SG4 run on tetragonal Zn2SnSe4 (I-42m, #121) finished: hole mass (harmonic mean over directions) = 0.246 m_e
r²SCAN run on monoclinic KInSiGeO6 (C2, #5) (remark: doubtful) finished: hole mass (harmonic mean over directions) = 3.853 m_e
BEEF-vdW run on Pb5S4Se (I4/mmm) finished: hole mass (harmonic mean over directions) = 0.181 m_e
GGA-PBEsol run on cubic barium aluminum niobate (Fm-3m, #225) (remark: doubtful) finished: hole mass (harmonic mean over directions) = 1.175 m_e